tetragonal AgAl3Ba in I4mm, tetragonal, neutral V_{Al} (4-fold site), vs. pure elements, 25 atoms/cell
functional: r2SCAN
formation energy: 0.93 eV

monoclinic GaN4ScY2 in C2/m, monoclinic, neutral Y_{i}, vs. pure elements, 32 atoms/cell
functional: LDA
remark: doubtful: it includes the strain energy of another functional's geometry
formation energy: 1.61 eV

orthorhombic Ge2Si4Sn in Imm2, orthorhombic, neutral V_{Sn} (next to 2 Ge and 2 Si), vs. pure elements, 28 atoms/cell
functional: LDA
remark: doubtful: it includes the strain energy of another functional's geometry
formation energy: 2.77 eV

rhombohedral CaN2Zr in R-3m, rhombohedral, neutral V_{N}, vs. pure elements, 28 atoms/cell
functional: LDA
remark: doubtful: it includes the strain energy of another functional's geometry
formation energy: 4.25 eV

tetragonal Ag3Ba2MgZn4 in P-4m2, tetragonal, neutral Zn_{i}, vs. pure elements, 30 atoms/cell
functional: PBEsol
remark: doubtful
formation energy: 0.49 eV

Ca3Pt4Ga4 in I-42m, neutral Ca vacancy (site 2 of 2), 33-atom cell, from the pure elements
functional: LAK
remark: doubtful: it includes the strain energy of another functional's geometry
formation energy: 1.87 eV

S3Sn2Te, neutral V_{Sn} (next to 5 S and 1 Te) in a sheet, vs. pure elements, 36 atoms/cell
functional: PET-OMat-S (machine-learned potential)
formation energy: 1.88 eV

Ca3LaNi8 in R3m, neutral Ni vacancy (site 2 of 4), 36-atom cell, from the pure elements
functional: PBEsol
formation energy: 1.55 eV

CsCl-type LaTl, neutral B_{i}, 32-atom supercell, La-rich conditions
functional: r2SCAN
formation energy: 1.13 eV

monoclinic HfO8TiZr2 in C2/m, monoclinic, neutral V_{Zr}, vs. pure elements, 36 atoms/cell
functional: r2SCAN
formation energy: 17.48 eV

Sc7Ga3N2 in Cmmm, neutral Ga-on-N antisite, 24-atom cell, from the pure elements
functional: SevenNet-0 (machine-learned potential)
remark: doubtful: it relaxed to a cell whose proportions differ from the given one's by over 8%
formation energy: 5.58 eV

hexagonal AuIn3Pd5 in P63/mcm, hexagonal, neutral V_{Au}, vs. pure elements, 36 atoms/cell
functional: vdW-DF-C09
remark: doubtful: it includes the strain energy of another functional's geometry
formation energy: 1.18 eV

monoclinic C5SiTa5Ti in Cm, monoclinic, neutral H_{i}, vs. pure elements, 36 atoms/cell
functional: vdW-DF2
remark: doubtful: it includes the strain energy of another functional's geometry
formation energy: 0.71 eV

hexagonal Mg3Pd in P63cm, hexagonal, neutral Mg_{Pd}, 24-atom supercell, Pd-rich conditions
functional: r2SCAN
formation energy: 2.88 eV

tetragonal GeIr4La2Si3 in P-4m2, tetragonal, neutral V_{La}, vs. pure elements, 30 atoms/cell
functional: r2SCAN
formation energy: 4.70 eV

trigonal Ga3In3Se5Te in P3m1, trigonal, neutral In_{Ga} (site 2 of 3), vs. pure elements, 48 atoms/cell
functional: r2SCAN+D4
remark: doubtful: it includes the strain energy of another functional's geometry
formation energy: -0.02 eV